Computed values

HSE06 on r2SCAN+rVV10 geometries run on tetragonal (P42/nmc) ZrO2 with Sr on 3.12% of the cation sites and Ta on 6.25% of the cation sites, stress-free, one quasi-random Zr29Ta2SrO64 cell (remark: the same calculation in r2SCAN+rVV10 missed its lab check) finished: energy relative to the polar Pca21 phase = 25.3 meV per formula unit
r2SCAN+rVV10 run on monoclinic (P21/c) ZrO2 with Y on 6.25% of cation sites and Cl on 3.12% of anion sites, no applied stress, one SQS realization with cell contents Zr30Y2O62Cl2 (remark: not checked against measurements) finished: energy relative to the polar Pca21 phase = -42.1 meV per formula unit
HSE06 on r2SCAN+rVV10 geometries run on Al,Si-codoped t-ZrO2 (P42/nmc) with 6.25% Al and 3.12% Si on the cation sublattice and 1.56% of O sites vacant for charge compensation, no applied stress, one SQS realization with cell contents Zr29Al2SiO63 (remark: the same calculation in r2SCAN+rVV10 missed its lab check; the polar phase is strongly distorted) finished: energy relative to the polar Pca21 phase = -32.7 meV per formula unit
PBEsol run on antipolar orthorhombic (Pbca) ZrO2 with Al on 6.25% of the cation sites and W on 3.12% of the cation sites, stress-free, one quasi-random Zr29Al2WO64 cell (remark: not checked against measurements) finished: energy relative to the polar Pca21 phase = 4.7 meV per formula unit
HSE06 on r2SCAN+rVV10 geometries run on antipolar orthorhombic (Pbca) Hf0.5Zr0.5O2 with Ba on 3.12% of the cation sites and W on 3.12% of the cation sites, stress-free, one quasi-random Hf15Zr15BaWO64 cell (remark: not checked against measurements) finished: energy relative to the polar Pca21 phase = -10.3 meV per formula unit
HSE06 on r2SCAN+rVV10 geometries run on P42/nmc tetragonal ZrO2 containing 9.38% lanthanum and 9.38% vanadium on the metal sites, no applied stress, one SQS realization with cell contents Zr26La3V3O64 (remark: the same calculation in r2SCAN+rVV10 missed its lab check; the polar phase is strongly distorted; the tetragonal cell is distorted, and is tetragonal only on average) finished: energy relative to the polar Pca21 phase = -40.4 meV per formula unit
HSE06 on r2SCAN+rVV10 geometries run on monoclinic (P21/c) ZrO2 with K on 6.25% of the cation sites and compensating vacancies on 4.69% of the O sites, stress-free, one quasi-random Zr30K2O61 cell (remark: not checked against measurements; a more distorted form of the stress-free polar phase is lower) finished: energy relative to the polar Pca21 phase = -46.4 meV per formula unit
r2SCAN+rVV10 run on Ge/Sn co-substituted ZrO2 (monoclinic, P21/c) with cation fractions of 3.12% and 3.12%, respectively, no applied stress, one SQS realization with cell contents Zr30GeSnO64 (remark: not checked against measurements) finished: energy relative to the polar Pca21 phase = -28.5 meV per formula unit
LDA run on Al/H co-substituted tetragonal ZrO2 of space group P42/nmc, with Al on 6.25% of cation sites and H on 3.12% of anion sites, no applied stress, one SQS realization with cell contents Zr30Al2O62H2 (remark: the same calculation in r2SCAN+rVV10 missed its lab check) finished: energy relative to the polar Pca21 phase = -13.2 meV per formula unit
r2SCAN+rVV10 run on monoclinic (P21/c) HfO2 with Ca on 3.12% of the cation sites and Ta on 6.25% of the cation sites, stress-free, one quasi-random Hf29Ta2CaO64 cell (remark: not checked against measurements) finished: energy relative to the polar Pca21 phase = -41.3 meV per formula unit
PBEsol run on Ba/W co-substituted ZrO2 (monoclinic, P21/c) with cation fractions of 6.25% and 6.25%, respectively, no applied stress, one SQS realization with cell contents Zr28Ba2W2O64 (remark: not checked against measurements) finished: energy relative to the polar Pca21 phase = -28.1 meV per formula unit
r2SCAN+rVV10 run on antipolar orthorhombic (Pbca) HfO2 with Al on 6.25% of the cation sites, Gd on 6.25% of the cation sites and compensating vacancies on 3.12% of the O sites, stress-free, one quasi-random Hf28Al2Gd2O62 cell (remark: not checked against measurements; the polar phase is strongly distorted) finished: energy relative to the polar Pca21 phase = -13.0 meV per formula unit
r2SCAN run on tetragonal polymorph of ZrO2 (P42/nmc) with 12.5% of its cations replaced by Al, one cation plane normal to the polar phase's b axis being filled before the adjacent one is started, and 3.12% of its O sites left vacant to balance the charge, fully relaxed Zr28Al4O62 supercell (remark: the same calculation in r2SCAN+rVV10 missed its lab check; the polar phase is strongly distorted) finished: energy relative to the polar Pca21 phase = -26.7 meV per formula unit
r2SCAN+rVV10 run on monoclinic (P21/c) ZrO2 with Ba on 3.12% of the cation sites and Mo on 3.12% of the cation sites, stress-free, one quasi-random Zr30BaMoO64 cell (remark: not checked against measurements) finished: energy relative to the polar Pca21 phase = -22.5 meV per formula unit
r2SCAN run on monoclinic (P21/c) Hf0.5Zr0.5O2 with Se on 1.56% of the anion sites, stress-free, one quasi-random Hf16Zr16O63Se cell (remark: not checked against measurements) finished: energy relative to the polar Pca21 phase = -58.5 meV per formula unit
r2SCAN+rVV10 run on Ge/Ce co-substituted ZrO2 (monoclinic, P21/c) with cation fractions of 3.12% and 3.12%, respectively, no applied stress, one SQS realization with cell contents Zr30GeCeO64 (remark: not checked against measurements) finished: energy relative to the polar Pca21 phase = -24.2 meV per formula unit
LDA run on Al,Mo co-doped antipolar orthorhombic Pbca HfO2 with 12.5% Al and 6.25% Mo on the cation sites, no applied stress, one SQS realization with cell contents Hf26Al4Mo2O64 (remark: not checked against measurements) finished: energy relative to the polar Pca21 phase = 11.8 meV per formula unit
LDA run on antipolar orthorhombic (Pbca) ZrO2 with Sr on 6.25% of the cation sites and Nb on 12.5% of the cation sites, stress-free, one quasi-random Zr26Nb4Sr2O64 cell (remark: not checked against measurements) finished: energy relative to the polar Pca21 phase = -11.2 meV per formula unit
r2SCAN+rVV10 run on antipolar orthorhombic (Pbca) ZrO2 with Sc on 3.12% of the cation sites and H on 1.56% of the anion sites, stress-free, one quasi-random Zr31ScO63H cell (remark: not checked against measurements) finished: energy relative to the polar Pca21 phase = -12.6 meV per formula unit
r2SCAN run on monoclinic (P21/c) HfO2 with N on 1.56% of the anion sites and H on 1.56% of the anion sites, stress-free, Hf32O62NH cell (remark: not checked against measurements) finished: energy relative to the polar Pca21 phase = -69.4 meV per formula unit
r2SCAN+rVV10 run on non-polar orthorhombic (Pbcn) HfO2 with S on 3.12% of the anion sites, fully relaxed Hf32O62S2 supercell (remark: not checked against measurements) finished: energy relative to the polar Pca21 phase = 31.6 meV per formula unit
PBEsol run on HfO2 in the monoclinic P21/c phase with La on 12.5% of the cation sites and charge-compensating O vacancies on 3.12% of the O sites, with layer-by-layer dopant filling of adjacent cation planes normal to the polar phase's a axis, fully relaxed Hf28La4O62 supercell (remark: not checked against measurements) finished: energy relative to the polar Pca21 phase = -32.8 meV per formula unit
r2SCAN+rVV10 run on monoclinic (P21/c) Hf0.5Zr0.5O2 with Y on 12.5% of cation sites and F on 6.25% of anion sites, no applied stress, one SQS realization with cell contents Hf14Zr14Y4O60F4 (remark: not checked against measurements) finished: energy relative to the polar Pca21 phase = -29.2 meV per formula unit
HSE06 on r2SCAN+rVV10 geometries run on Tb:Hf0.5Zr0.5O2 in the antipolar Pbca phase, 18.8 cation% Tb, with compensating V_O on 4.69% of O sites, no applied stress, one SQS realization with cell contents Hf13Zr13Tb6O61 (remark: not checked against measurements; the polar phase is strongly distorted; a more distorted form of the stress-free polar phase is lower; the antipolar phase is strongly distorted; a more distorted form of the stress-free antipolar phase is lower) finished: energy relative to the polar Pca21 phase = -15.4 meV per formula unit